1. Cd4SiSe6 (Cc): r2SCAN+rVV10 hole band mass in a direction inclined at 4° to [100] 0.76 m0, hole effective mass along the b axis 1.1 m0, hole effective mass m_h* at 4° from the (001) normal 2.6 m0
2. Cu2Mn3Cr(PO4)6 (P1): r2SCAN+U hole effective mass at 5° from the normal to the ac plane 2.5 m0, hole band mass in a direction inclined at 19° to [100] 3.4 m0, valence-band hole effective mass at an angle of 20° to c 17 m0